HSE06 gives RaCu2GeS4 (P3_121) a calculated lowest direct bandgap of 2.39 eV, a calculated band gap with SOC of 2.37 eV, a volumetric mass density of 5.09 g/cm³ and a ΔE vs. competing phases of -13 meV per atom.
r2SCAN gives the neutral V_S defect in CdBeS2 (I-42d) (μ_S at the S-rich limit) a formation energy E_f of 3.2 eV.
a search for hops corrected in HSE06 (with a learned potential, which alone relaxed some or all structures) predicts that PbNb2O6 (C2/c) has a HSE06 migration energy for vacancy-mediated O diffusion along the most favorable pathway of 0.59 eV.
r2SCAN gives ScTa2C3 (Immm) a formation energy of -0.8 eV atom⁻¹.
HSE06+D3 predicts that Tl2CdGeTe4 (I-42m) has a magnetization M of 0.0 Bohr magnetons per atom.
r2SCAN predicts that RuBe3Cd4Sn8P16 (I-4) has a G-modulus of 33 GPa and a Young's modulus of elasticity of 85 GPa.
the study of adsorption in HSE06 (starting from r2SCAN's structures) predicts that Y5Zr3N8 (01-12) (R-3m) (remark: on one of two sides that nearly tie) has an O adsorption energy (HSE06) of -0.412 eV.
r2SCAN gives La17MnSn6O36 (P1) (remark: the magnetic order is undecided) a magnetization M of 0.1 Bohr magnetons per atom.
r2SCAN predicts that Fe5GaGe2 (I4/mmm) has a volumetric mass density of 7.98 g/cm³, a ΔE vs. competing phases of 104 meV per atom, an E_coh of 4.23 eV atom⁻¹ and a N(E_F) of 0.54 per eV per atom.
r2SCAN gives hexagonal DyInO3 a K_0 of 162 GPa.
PBEsol gives HfZnAl (121) (Imma) a specific surface energy of 1.9 J m-2.
r2SCAN+rVV10 gives the (20-3) surface of La5Te7 (C2/m) a specific surface energy of 0.6 J m-2.
the study of a defect in HSE06 (with r2SCAN+rVV10's lattice and size correction) predicts that the As_Bi defect in SrBi2O4 (C2/m) has a depth of the defect donor level from the conduction band edge (HSE06 hybrid functional) of 2.27 eV, an E_A − E_VBM of the defect (HSE06) of 3.77 eV and a HSE06 depth of the defect's deepest level from the nearer band edge of 1.51 eV.
LDA predicts that WAlSi (2-1-12) (P3_212) has a specific surface energy of 2.6 J m-2.
r2SCAN predicts that the neutral V_Ru defect in WRu7 (P-6m2) (μ_Ru at the Ru-rich limit) has a formation energy E_f of 2.9 eV.
r2SCAN gives TaRh7 (Fm-3m) a cell volume per atom of 14 Å3/atom.
r2SCAN gives the (310) surface of SrMg8Zn4 (I4/mmm) a specific surface energy of 0.9 J m-2.
r2SCAN predicts that CoW23N48 (C2) has a formation energy of -0.2 eV atom⁻¹.
TASK predicts that HgBeSi2N4 (I-4) has a calculated direct–fundamental bandgap difference (TASK) of 0.63 eV.
As measured, Ag0.5In0.5ZnS2 (alloy) has an optical gap of 1.95 eV (solid solution of ZnS and AgInS2). HSE06 predicts that AgZn2InS4 (I-4) has a calculated lowest direct bandgap of 2.10 eV and a calculated band gap with SOC of 2.09 eV.
r2SCAN gives Na3Sr3GaAs4 (P6_3mc) a formation energy of -1.0 eV atom⁻¹.
r2SCAN predicts that Mg3AuGa3 (11-1) (C2/m) has a work function of 3.6 eV.
r2SCAN predicts that Ti6ON2 (103) (P4_2/mnm) has a work function of 3.1 eV.
r2SCAN+rVV10 gives argyrodite-type Ag8TiS6 a formation energy of -0.4 eV atom⁻¹.